Calculated properties

Q: What does rev-vdW-DF2 with HSE06 band edges give for sodium replacing magnesium in Zn3MgSe4 [P-43m, no. 215] (an ordered alloy, with the pure elements as reservoirs) (remark: not checked against measurements)?
A: The formation energy with Fermi level in mid gap is 1.62 eV and the most stable charge with Fermi level in mid gap is -1 e.